Calculated properties

Crystal & System & Method & Remark & log10 of the net rate per site in s⁻¹ at 150 °C, ignoring competing reactions & log10 of the net rate per site in s⁻¹ at 250 °C, ignoring competing reactions & log10 of the net rate per site in s⁻¹ at 350 °C, ignoring competing reactions & log10 of the net rate per site in s⁻¹ at 450 °C, ignoring competing reactions \\
\hline
bare W(110) surface & reaction toluidine → C7H8N* + H* (by C-H scission; toluidine = p-toluidine), surface cell area 1.13 nm², p = 10 Pa & transition-state theory on optB88-vdW//r2SCAN+rVV10 & r2SCAN+rVV10 missed its lab check on sticking probabilities & 4.4 & 4.3 & 4.3 & 4.3 \\